DFT results

According to r²SCAN, an O atom (bonded to 2 In and 1 Ga; 2.98 Å from the defect) at an O vacancy holding two H (charge 0; as two H on metals; the missing O was bonded to 2 In and 1 Ga; nearest metals Ga at 1.8 Å, In at 2.3 Å, Zn at 2.8 Å, In at 2.9 Å and Zn at 3.5 Å) in a-InGaZnO4 cooled at a rate of 270 × 10¹² K/s (remark: such values missed their lab check; a learned potential made the glass; includes a lasting rearrangement of the glass) has a C_Q (e²qQ/h) of ¹⁷O of 5.41 MHz and an electric field gradient asymmetry parameter of 0.25.